Computed values

GGA-PBE gives Al$_{3}$NP$_{2}$ (P3m1) a formation enthalpy of -0.58 eV/atom.
GGA-PBE predicts that CoIr2Si6 (P-3m1) has a formation enthalpy of -0.48 eV/atom.
GGA-PBEsol gives TaNb5P6 (Pmm2) a formation enthalpy of -1.08 eV/atom.
RPBE gives ZrGa12 (Fm-3m) (remark: doubtful: it includes the strain energy of another functional's geometry) a formation enthalpy of 0.29 eV/atom.
GGA-PBEsol predicts that Mo$_{6}$SbS$_{8}$ (R$\bar{3}$) has a formation enthalpy of -0.70 eV/atom.
GGA-PBE predicts that MoReSe$_{4}$ (P$\bar{6}$m2) (remark: doubtful: it includes the strain energy of another functional's geometry) has a formation enthalpy of -0.32 eV/atom.
PET-OMat-S (machine-learned potential) predicts that Ga$_{7}$P$_{2}$As$_{5}$ (R3m) has a formation enthalpy of -0.35 eV/atom.
MACE-MPA-0 (machine-learned potential) predicts that Cu2PbSnS5 (P3m1) (remark: doubtful: it includes the strain energy of another functional's geometry) has a formation enthalpy of -0.16 eV/atom.
PET-MAD-S 1.6 (machine-learned potential) gives KCuTiN2 (P-4m2) a formation enthalpy of -0.70 eV/atom.
RPBE gives Ga$_{4}$Sn$_{3}$Pb (I$\bar{4}$2m) a formation enthalpy of 0.11 eV/atom.
GGA-PBE gives NbPt$_{3}$SSe$_{7}$ (P3m1) (remark: doubtful: it includes the strain energy of another functional's geometry) a formation enthalpy of -0.48 eV/atom.
GGA-PBEsol gives HfZr2NbO8 (I-4) a formation enthalpy of -3.28 eV/atom.